Computed values

r2SCAN+rVV10 run on RbNp₂SbS₈ (space group Cm) finished: first-neighbor distance r(S–S) = 2.06 angstrom, Sb–S nearest-neighbor distance = 2.45 angstrom, Np–S nearest-neighbor distance = 2.71 angstrom, Rb–S nearest-neighbor distance = 3.22 angstrom
r²SCAN run on NaY(NH₂)₄ (space group Cc) finished: N–H nearest-neighbor distance = 1.02 angstrom, Y–N nearest-neighbor distance = 2.35 angstrom, Na–N nearest-neighbor distance = 2.49 angstrom